With transition-state theory on ωB97M-V//r2SCAN+rVV10, we obtain for bis(ethylcyclopentadienyl)ruthenium adsorbed on a full inhibitor layer of hexamethyldisilazane (bound by SiMe3(NHSiMe3) + H* → SiC3H9* + SiC3H11N; 2.8 per nm²), less one molecule per cell, on amorphous SiO$_2$ surface with an OH density of 4.1 nm⁻² (surface cell area 1.45 nm²) (remark: not checked against measurements; one patch of a glass that a learned potential made; the slab has a lower form; with estimated vibrations) an Arrhenius activation energy of molecular desorption at 250 °C of 0.72 eV, a log10(k$_{des}$/s⁻¹) for molecular desorption at 150 °C of 9.6, a log10(k$_{des}$/s⁻¹) for molecular desorption at 250 °C of 11.3 and a log10(k$_{des}$/s⁻¹) for molecular desorption at 350 °C of 12.4.

With transition-state theory on optB88-vdW//r2SCAN+rVV10, we obtain for tetrakis(dimethylamido)hafnium adsorbed on (0001)-oriented wurtzite ZnO with a hydroxyl-terminated surface carrying 5.6 bridged OH groups/nm² (surface cell area 1.08 nm²) (remark: not checked against measurements; includes a rearrangement of the surface; the polar slab has an unscreened field) an Arrhenius activation energy of molecular desorption at 250 °C of 3.16 eV, a log10(k$_{des}$/s⁻¹) for molecular desorption at 150 °C of -13.9, a log10(k$_{des}$/s⁻¹) for molecular desorption at 250 °C of -6.6, a log10(k$_{des}$/s⁻¹) for molecular desorption at 350 °C of -1.8 and a log10(k$_{des}$/s⁻¹) for molecular desorption at 450 °C of 1.7.

Calculations on MoO2Cl2 adsorbed on a full inhibitor layer of pivalic acid (bound by tBuCOOH → C5H9O* + O* + ½ H2; 2.6 per nm²), less one molecule per cell, on clean Mo(110) (surface cell area 1.54 nm²) with transition-state theory on rev-vdW-DF2//r2SCAN+rVV10 (remark: not checked against measurements; with estimated vibrations) yield an Arrhenius activation energy of molecular desorption at 400 °C of 3.67 eV, a log10(k$_{des}$/s⁻¹) for molecular desorption at 250 °C of -17.2, a log10(k$_{des}$/s⁻¹) for molecular desorption at 400 °C of -9.3 and a log10(k$_{des}$/s⁻¹) for molecular desorption at 550 °C of -4.3.

With transition-state theory on rev-vdW-DF2//r2SCAN+rVV10, we obtain for bis(ethylcyclopentadienyl)ruthenium adsorbed on amorphous HfO$_2$ surface with an OH density of 6.7 nm⁻² (surface cell area 1.19 nm²) (remark: not checked against measurements; crowded by its periodic images; one patch of a glass that a learned potential made) an Arrhenius activation energy of molecular desorption at 250 °C of 1.05 eV, a log10(k$_{des}$/s⁻¹) for molecular desorption at 150 °C of 5.0, a log10(k$_{des}$/s⁻¹) for molecular desorption at 250 °C of 7.5, a log10(k$_{des}$/s⁻¹) for molecular desorption at 350 °C of 9.1 and a log10(k$_{des}$/s⁻¹) for molecular desorption at 450 °C of 10.2.

With transition-state theory on rev-vdW-DF2//r2SCAN+rVV10, we obtain for pentakis(dimethylamido)tantalum adsorbed on bare W(110) (1.13 nm² cell) (remark: this method missed its lab check on desorption; the adsorbed molecule has a nearly broken bond) an Arrhenius activation energy of molecular desorption at 250 °C of 2.09 eV, a log10(k$_{des}$/s⁻¹) for molecular desorption at 150 °C of -2.5, a log10(k$_{des}$/s⁻¹) for molecular desorption at 250 °C of 2.3, a log10(k$_{des}$/s⁻¹) for molecular desorption at 350 °C of 5.5 and a log10(k$_{des}$/s⁻¹) for molecular desorption at 450 °C of 7.8.

Calculations on RuO4 adsorbed on a full inhibitor layer of methanethiol (bound by MeSH → CH3S* + ½ H2; 6.1 per nm²) on clean Cu(111) (surface cell area 1.48 nm²) with transition-state theory on rev-vdW-DF2//r2SCAN+rVV10 (remark: not checked against measurements; the adsorbed precursor is ionized, so this holds only at about one per cell; with estimated vibrations) yield an Arrhenius activation energy of molecular desorption at 250 °C of 0.69 eV, a log10(k$_{des}$/s⁻¹) for molecular desorption at 150 °C of 7.1, a log10(k$_{des}$/s⁻¹) for molecular desorption at 250 °C of 8.7 and a log10(k$_{des}$/s⁻¹) for molecular desorption at 350 °C of 9.8.

With transition-state theory on rev-vdW-DF2//r2SCAN+rVV10, we obtain for C6H6 adsorbed on bare TiN(100) slab (surface cell area 1.16 nm²) (remark: not checked against measurements) an Arrhenius activation energy of molecular desorption at 250 °C of 0.54 eV, a log10(k$_{des}$/s⁻¹) for molecular desorption at 150 °C of 8.8, a log10(k$_{des}$/s⁻¹) for molecular desorption at 250 °C of 10.1, a log10(k$_{des}$/s⁻¹) for molecular desorption at 350 °C of 10.9 and a log10(k$_{des}$/s⁻¹) for molecular desorption at 450 °C of 11.5.

Calculations on MoO2Cl2 adsorbed on a full inhibitor layer of aniline (bound by aniline + OH* → C6H6N* + H2O; 2.7 per nm²) on amorphous TiO$_2$ surface with an OH density of 4.1 nm⁻² (surface cell area 1.46 nm²) with transition-state theory on rev-vdW-DF2//r2SCAN+rVV10 (remark: not checked against measurements; one patch of a glass that a learned potential made; with estimated vibrations) yield an Arrhenius activation energy of molecular desorption at 400 °C of 1.17 eV, a log10(k$_{des}$/s⁻¹) for molecular desorption at 250 °C of 6.2, a log10(k$_{des}$/s⁻¹) for molecular desorption at 400 °C of 8.7 and a log10(k$_{des}$/s⁻¹) for molecular desorption at 550 °C of 10.3.

With transition-state theory on r2SCAN+rVV10, we obtain for (cyclopentadienyl)tris(dimethylamido)hafnium adsorbed on a full inhibitor layer of trichloro(propyl)silane (bound by Si(nPr)Cl3 + H* → SiC3H7Cl2* + HCl; 2.6 per nm²) on a-Si$_3$N$_4$ with 4.3 NH$_2$/nm² and 4.3 NH/nm² (surface cell area 1.16 nm²) (remark: not checked against measurements; one patch of a glass that a learned potential made; the slab has a lower form; with estimated vibrations) an Arrhenius activation energy of molecular desorption at 250 °C of 0.68 eV, a log10 of the prefactor of molecular desorption in s⁻¹ at 250 °C of 19.1, a log10(k$_{des}$/s⁻¹) for molecular desorption at 150 °C of 11.0 and a log10(k$_{des}$/s⁻¹) for molecular desorption at 250 °C of 12.6.

With transition-state theory on rev-vdW-DF2//r2SCAN+rVV10, we obtain for HfI4 adsorbed on a full inhibitor layer of trimethoxy(propyl)silane (bound by Si(nPr)(OMe)3 → SiC6H15O3* + ½ H2; 1.9 per nm²) on clean Ru(0001) (surface cell area 1.57 nm²) (remark: not checked against measurements; with estimated vibrations) an Arrhenius activation energy of molecular desorption at 250 °C of 0.50 eV, a log10(k$_{des}$/s⁻¹) for molecular desorption at 150 °C of 11.8 and a log10(k$_{des}$/s⁻¹) for molecular desorption at 250 °C of 13.0.

With transition-state theory on r2SCAN+rVV10, we obtain for dicarbonyl(methylcyclopentadienyl)(nitrosyl)molybdenum adsorbed on a full inhibitor layer of (dimethylamino)trimethylsilane (bound by SiMe3(NMe2) + H* → SiC3H9* + C2H7N; 2.7 per nm²) on amorphous Al$_2$O$_3$ surface with an OH density of 7.2 nm⁻² (surface cell area 1.11 nm²) (remark: not checked against measurements; one patch of a glass that a learned potential made; the slab has a lower form; with estimated vibrations) an Arrhenius activation energy of molecular desorption at 250 °C of 0.65 eV, a log10 of the prefactor of molecular desorption in s⁻¹ at 250 °C of 17.9, a log10(k$_{des}$/s⁻¹) for molecular desorption at 150 °C of 10.2, a log10(k$_{des}$/s⁻¹) for molecular desorption at 250 °C of 11.7 and a log10(k$_{des}$/s⁻¹) for molecular desorption at 350 °C of 12.6.

Calculations on GeH4 adsorbed on Si(100)-(2×1) with Cl-Si-Si-Cl surface dimers (one Cl per dimer atom) (surface cell area 1.18 nm²) with transition-state theory on ωB97M-V//r2SCAN+rVV10 (remark: not checked against measurements) yield an Arrhenius activation energy of molecular desorption at 250 °C of 0.05 eV, a log10(k$_{des}$/s⁻¹) for molecular desorption at 150 °C of 12.6, a log10(k$_{des}$/s⁻¹) for molecular desorption at 250 °C of 12.8, a log10(k$_{des}$/s⁻¹) for molecular desorption at 350 °C of 12.8 and a log10(k$_{des}$/s⁻¹) for molecular desorption at 450 °C of 12.8.

Calculations on ethanol adsorbed on monoclinic ZrO$_2$($\bar{1}$11), hydroxylated (4.5 bridging OH per nm²) (surface cell area 1.33 nm²) with transition-state theory on optB88-vdW//r2SCAN+rVV10 (remark: not checked against measurements; includes a rearrangement of the surface) yield an Arrhenius activation energy of molecular desorption at 250 °C of 1.26 eV, a log10(k$_{des}$/s⁻¹) for molecular desorption at 150 °C of 2.1, a log10(k$_{des}$/s⁻¹) for molecular desorption at 250 °C of 5.0, a log10(k$_{des}$/s⁻¹) for molecular desorption at 350 °C of 6.9 and a log10(k$_{des}$/s⁻¹) for molecular desorption at 450 °C of 8.3.